According to r2SCAN + SOC, cubic intermetallic Hf2Mn in Fd-3m has a MAE per unit volume of -3.98 MJ/m³ and a magnetic anisotropy energy (MAE) of -1.4 meV per magnetic atom.
At the r2SCAN + SOC level, Co2Pt in Immm shows a MAE per unit volume of 6.04 MJ/m³, a magnetic anisotropy energy (MAE) of 0.71 meV per magnetic atom, an anisotropy field of 11 T, a hardness parameter κ of 2.05 and an upper bound on (BH)_max of 358 kJ/m³.
At the r2SCAN + SOC level, orthorhombic scandium vanadium antimonide ScVSb in Pnma shows a MAE per unit volume of 0.0050 MJ/m³ and a magnetic anisotropy energy (MAE) of 0.0019 meV per magnetic atom.
According to r2SCAN + SOC, orthorhombic intermetallic Ti6Co5Pt in Immm has a MAE per unit volume of 0.11 MJ/m³ and a magnetic anisotropy energy (MAE) of 0.023 meV per magnetic atom.
At the r2SCAN + SOC level, orthorhombic intermetallic MnRu3 in Imm2 shows a MAE per unit volume of 0.62 MJ/m³ and a magnetic anisotropy energy (MAE) of 0.21 meV per magnetic atom.
At the r2SCAN + SOC level, tetragonal intermetallic Ti4NbNi in P4/mmm shows a MAE per unit volume of -0.0052 MJ/m³ and a magnetic anisotropy energy (MAE) of -0.0031 meV per magnetic atom.
At the r2SCAN + SOC level, orthorhombic intermetallic V2Co3Ga3 in Immm shows a MAE per unit volume of 0.13 MJ/m³ and a magnetic anisotropy energy (MAE) of 0.026 meV per magnetic atom.
According to r2SCAN + SOC, tetragonal intermetallic MgMnRh4Ga2 in P4/mmm has a MAE per unit volume of 0.40 MJ/m³ and a magnetic anisotropy energy (MAE) of 0.28 meV per magnetic atom.
According to r2SCAN + SOC, tetragonal intermetallic Ti12CuZn3 in P4/mmm has a MAE per unit volume of 0.0001 MJ/m³ and a magnetic anisotropy energy (MAE) of 0.00 meV per magnetic atom.
According to r2SCAN + SOC, SrGeIrO6 in P-31c has a MAE per unit volume of 16.9 MJ/m³ and a magnetic anisotropy energy (MAE) of 13 meV per magnetic atom.
At the r2SCAN + SOC level, Ca2MnPd9 in P4/mmm shows a MAE per unit volume of -0.017 MJ/m³ and a magnetic anisotropy energy (MAE) of -0.021 meV per magnetic atom.
According to r2SCAN + SOC, tetragonal intermetallic Cr3RuRh4 in I4/mmm has a MAE per unit volume of -1.72 MJ/m³ and a magnetic anisotropy energy (MAE) of -0.29 meV per magnetic atom.